EAM (force field) gives tetragonal Ti<sub>4</sub>Fe (space group #87) (+0.8% biaxial strain in the (001) plane) a lowest zone-center optical phonon frequency (negative if imaginary) of 139.3 cm^-1.

PBEsol gives hexagonal YScPt<sub>4</sub>Al<sub>2</sub> (space group #187) a lowest zone-center optical phonon frequency (negative if imaginary) of 63.74 cm^-1, a phonon-limited in-plane resistivity ρ<sub>ab</sub> at 300 K of 16.31 μΩ·cm, a phonon-limited electrical resistivity ρ<sub>c</sub> at 300 K of 28.54 μΩ·cm, an electron-phonon coupling strength λ of 0.340 and an electronic mean free path at T = 300 K of 8.273 nm.

r2SCAN gives Cd2HgBe2S5 (space group R3m) a formation enthalpy of -0.7 eV per atom.

MACE-MPA-0 (machine-learned potential) gives rhombohedral MnFe<sub>2</sub>Ni (space group #166) (remark: without LO-TO splitting) a top zone-centre optical mode of 237 cm^-1.

HSE06 predicts that cubic CrGe (space group #198) (+1.5% biaxial strain in the (001) plane) (remark: doubtful) has a V/N of 16 Å3/atom.

PET-OMat-S (machine-learned potential) predicts that hexagonal ZrAuGa (space group #194) has a shear modulus (VRH average) of 47.38 GPa, a polycrystalline Young's modulus (Hill) of 125.1 GPa, a relative total energy (F-43m phase taken as zero) of -19.04 meV per atom, a VRH Poisson's ratio of 0.320, a polycrystalline longitudinal sound velocity of 4.069 km/s and a transverse acoustic velocity v<sub>T</sub> in polycrystalline form of 2.094 km/s.

PET-MAD-S 1.6 (machine-learned potential) gives hexagonal Co<sub>3</sub>Si (space group #194) (+2% biaxial strain in the (10-10) plane) (remark: without LO-TO splitting) a top zone-centre optical mode of 357 cm^-1.

HSE06 gives tetragonal SrCaO<sub>2</sub> (space group #141) (+3% uniaxial strain along [110], other dimensions held) a theoretical smallest valence-to-conduction band gap at the same k-point of 4.948 eV.

HSE06 gives monoclinic Zr<sub>3</sub>Ti<sub>6</sub>CN<sub>2</sub> (space group #12) a theoretical energy gap of 0.0 eV.

r2SCAN gives orthorhombic Ga<sub>5</sub>As<sub>2</sub>Sb<sub>3</sub> (space group #44) (remark: without LO-TO splitting) a top zone-centre optical mode of 253 cm^-1.

PBEsol gives monoclinic ZrTiV<sub>10</sub> (space group #12) a V/N of 14 Å3/atom.

r2SCAN predicts that tetragonal MoCr<sub>7</sub> (space group #139) (-2% biaxial strain in the (001) plane) has a lowest zone-center optical phonon frequency (negative if imaginary) of 189.0 cm^-1.

Experiment gives MgTe (β, wurtzite, P63mc) at ambient pressure a band gap of 3.49 eV (direct). sX-LDA gives wurtzite MgTe (space group #186) (at 2 GPa) a theoretical energy gap of 3.3 eV.

PBEsol gives CuAl2-type In<sub>2</sub>Cu (+3% shear strain between [001] and [100]) (remark: without LO-TO splitting) a top zone-centre optical mode of 173 cm^-1.

r2SCAN predicts that MnFe2Al3 (space group P4/mmm) has an electronic DOS in a window of about ±0.4 eV centered on the Fermi energy of 0.756 states/eV per atom, a spin polarization around the Fermi energy of -53.06 % and a maximum atom-resolved spin moment of 3.118 Bohr magnetons.

HSE06 predicts that Ruddlesden-Popper Ba2SnO4 (space group I4/mmm) (+1% uniaxial strain along [001], other dimensions held) has a theoretical smallest valence-to-conduction band gap at the same k-point of 4.684 eV, a strain energy per atom of 0.798 meV per atom and a σ (uniaxial, tension positive) of 1.770 GPa.

LDA predicts that monoclinic Sn<sub>2</sub>HfF<sub>8</sub> (space group #12) has a formation enthalpy of -3.2 eV per atom.

PET-OMAD-S (machine-learned potential) gives tetragonal MgAgSn<sub>2</sub> (space group #123) (remark: without LO-TO splitting) a top zone-centre optical mode of 205 cm^-1.

MACE-MPA-0 (machine-learned potential) gives tetragonal HfCo<sub>2</sub>Cu (space group #123) a V/N of 13 Å3/atom.

PBEsol predicts that monoclinic Sb<sub>3</sub>AlNAs<sub>3</sub> (space group #8) (+3% biaxial strain in the (001) plane) has an a-axis length of 15.74 Å, a lattice parameter b of 3.983 Å, a lattice parameter c of 6.336 Å, a density ρ of 5.282 g/cc, an average nearest-neighbour interatomic distance of 2.363 Å and a shortest bond length from Al to its first coordination sphere of 1.855 Å.

rVV10+U gives monoclinic Au<sub>2</sub>Al<sub>2</sub>SSe<sub>3</sub> (space group #5) a hole eff. mass (directional harmonic avg.) of 1.079 m0, a shear modulus (VRH average) of 13.96 GPa, a polycrystalline Young's modulus (Hill) of 37.39 GPa, a VRH Poisson's ratio of 0.340 and a polycrystalline longitudinal sound velocity of 3.047 km/s.

PET-OMat-S (machine-learned potential) predicts that orthorhombic CdZn<sub>3</sub>STe<sub>3</sub> (space group #38) has a V/N of 29 Å3/atom.

mBEEF predicts that tetragonal TiPd<sub>5</sub>P (space group #123) has a V/N of 15 Å3/atom.

rVV10 predicts that MoWTe4 (space group P-3m1) (2 + 2 superlattice) has a formation enthalpy of -0.1 eV per atom.

HSE06 predicts that tetragonal K<sub>3</sub>VO<sub>4</sub> (space group #121) (-1% biaxial strain in the (001) plane) has a theoretical energy gap of 5.2 eV.

PBEsol predicts that orthorhombic Ba<sub>3</sub>Ca (space group #25) has a V/N of 53 Å3/atom.

HSE06 predicts that hexagonal NbIrZn (space group #187) has an electronic DOS in a window of about ±0.2 eV centered on the Fermi energy of 0.531 states/eV per atom and a mean Fermi velocity ⟨v<sub>F</sub>⟩ of 5.908 10⁵ m/s.

PBEsol predicts that tetragonal SnC (space group #136) (-0.5% uniaxial strain along [001]) has a lowest zone-center optical phonon frequency (negative if imaginary) of 46.01 cm^-1.

mBEEF predicts that orthorhombic TiWPtAl<sub>5</sub> (space group #25) has an electronic DOS in a window of about ±0.2 eV centered on the Fermi energy of 0.519 states/eV per atom.

r2SCAN predicts that orthorhombic HfTi<sub>2</sub>SiO<sub>8</sub> (space group #44) has a formation enthalpy of -3.3 eV per atom.

LAK predicts that SrSbBiO6 (space group P312) has a m<sub>e</sub>* of 0.45 m0.

SOGGA predicts that cubic MgHfIr<sub>2</sub> (space group #225) has a formation enthalpy of -0.8 eV per atom.